Computed values

With r2SCAN, for the best-conducting or the mean polarisation, we obtain for TiNbS$_{4}$ [#10] (remark: above a zero of ε1 at 1.14 eV that is too damped to count) an energy of the lowest-lying plasmon mode for the most conducting or the mean polarization of 20.85 eV.
Calculations on La$_{4}$NiN$_{4}$ [#139] with DFT (PBEsol) yield a volumetric mass density of 7.18 g/cm^3 and a DOS(E$_{F}$) of 0.33 per eV per atom.
With r2SCAN+rVV10, we obtain for Tl2FeGaSe4 [P-4m2] a maximum magnetic moment on an individual atom of 3.41 μB, a net magnetization of 0.00 T and a ferromagnetic stabilization energy relative to the lowest competing magnetic order of -459 meV per magnetic atom.
Calculations on W3MoC4 [P-6m2] with r2SCAN meta-GGA yield a mean atomic volume of 10.4 Å³/atom.
Calculations on Lu5Ir2 [C2/c] with r2SCAN+rVV10 yield a magnetic moment of 0.00 μB per atom.
With r2SCAN+U, we obtain for Cr3O4 [I41/amd] a volumetric mass density of 5.02 g/cm^3 and an energy relative to the most stable decomposition products of 81 meV atom⁻¹.
Calculations on In$_{2}$BN [#28] with r2SCAN+rVV10 yield a ħω_p (largest principal component) of 7.79 eV and a plasma frequency anisotropy (ω$_{p}$,max − ω$_{p}$,min) of 6.97 eV.
Calculations on LiMnAs [P4/nmm] with r2SCAN+rVV10 yield an electron effective mass for density of states calculations of 1.23 m_0, a smallest principal value of the conduction-band effective mass tensor of 0.61 m_0, an electron effective mass in the heaviest direction of 0.82 m_0, an energy separation to the next conduction band at the CBM of 0.00 eV, a m*$_{DOS}$,h of 2.25 m_0 and a smallest principal effective mass of holes of 0.65 m_0.